- TaWMo<sub>2</sub>S<sub>8</sub> [P3m1, trigonal], fixed TaWV<sub>2</sub>S<sub>8</sub> cell: r2SCAN+D3(BJ) (remark: without LO-TO splitting) top zone-centre optical mode 465 cm^-1
- ZnGa<sub>2</sub>S<sub>2</sub>Te<sub>2</sub> [C2, monoclinic]: HISS (remark: without LO-TO splitting) top zone-centre optical mode 344 cm^-1